Computed values

According to r2SCAN, Nb7B6C3 (space group Cmmm, No. 65) has a root mean square displacement (RMSD) of C along the crystallographic a axis at 298 K of 0.059 angstrom, a C rms displacement from equilibrium along b, ⟨u_b²⟩^(1/2), at 298 K of 0.057 angstrom and a C c-axis RMS displacement at 298 K of 0.060 angstrom.

At the r2SCAN level, TlV5S8 (space group Cm, No. 8) shows a root mean square displacement (RMSD) of Tl along the crystallographic a axis at 298 K of 0.230 angstrom, a Tl rms displacement from equilibrium along b, ⟨u_b²⟩^(1/2), at 298 K of 0.152 angstrom, a Tl c-axis RMS displacement at 298 K of 0.196 angstrom, a root mean square displacement (RMSD) of V along the crystallographic a axis at 298 K of 0.084 angstrom, a V rms displacement from equilibrium along b, ⟨u_b²⟩^(1/2), at 298 K of 0.079 angstrom and a V c-axis RMS displacement at 298 K of 0.082 angstrom.

According to r2SCAN, Cu2CdSnS4 (space group Pmn21, No. 31) has a root mean square displacement (RMSD) of Sn along the crystallographic a axis at 298 K of 0.099 angstrom, a Sn rms displacement from equilibrium along b, ⟨u_b²⟩^(1/2), at 298 K of 0.098 angstrom, a Sn c-axis RMS displacement at 298 K of 0.095 angstrom, a root mean square displacement (RMSD) of S along the crystallographic a axis at 298 K of 0.106 angstrom, a S rms displacement from equilibrium along b, ⟨u_b²⟩^(1/2), at 298 K of 0.104 angstrom and a S c-axis RMS displacement at 298 K of 0.101 angstrom.

According to r2SCAN+U, Ba2CoSbO6 (space group I4/mmm, No. 139) has a Ba c-axis RMS displacement at 298 K of 0.071 angstrom, an rms displacement of Ba perpendicular to c at 298 K of 0.072 angstrom, a Co c-axis RMS displacement at 298 K of 0.054 angstrom, an rms displacement of Co perpendicular to c at 298 K of 0.082 angstrom, a Sb c-axis RMS displacement at 298 K of 0.052 angstrom and an rms displacement of Sb perpendicular to c at 298 K of 0.053 angstrom.

At the r2SCAN+rVV10 level, BaLaAgTe2S (space group Cmcm, No. 63) shows a root mean square displacement (RMSD) of La along the crystallographic a axis at 298 K of 0.085 angstrom, a La rms displacement from equilibrium along b, ⟨u_b²⟩^(1/2), at 298 K of 0.100 angstrom, a La c-axis RMS displacement at 298 K of 0.090 angstrom, a root mean square displacement (RMSD) of Te along the crystallographic a axis at 298 K of 0.101 angstrom, a Te rms displacement from equilibrium along b, ⟨u_b²⟩^(1/2), at 298 K of 0.097 angstrom and a Te c-axis RMS displacement at 298 K of 0.102 angstrom.

At the r2SCAN level, KZn4(BO3)3 (space group P2/c, No. 13) shows a root mean square displacement (RMSD) of B along the crystallographic a axis at 298 K of 0.110 angstrom, a B rms displacement from equilibrium along b, ⟨u_b²⟩^(1/2), at 298 K of 0.094 angstrom, a B c-axis RMS displacement at 298 K of 0.108 angstrom, a root mean square displacement (RMSD) of O along the crystallographic a axis at 298 K of 0.143 angstrom, an O rms displacement from equilibrium along b, ⟨u_b²⟩^(1/2), at 298 K of 0.111 angstrom and an O c-axis RMS displacement at 298 K of 0.130 angstrom.

At the r2SCAN+rVV10 level, Ga4SnSb2Se (space group I-42m, No. 121) shows a Se c-axis RMS displacement at 298 K of 0.097 angstrom and an rms displacement of Se perpendicular to c at 298 K of 0.100 angstrom.

According to r2SCAN, La(HCO2)3 (space group R3m, No. 160) has a La c-axis RMS displacement at 298 K of 0.077 angstrom, an rms displacement of La perpendicular to c at 298 K of 0.083 angstrom, a H c-axis RMS displacement at 298 K of 0.128 angstrom, an rms displacement of H perpendicular to c at 298 K of 0.256 angstrom, a C c-axis RMS displacement at 298 K of 0.098 angstrom and an rms displacement of C perpendicular to c at 298 K of 0.127 angstrom.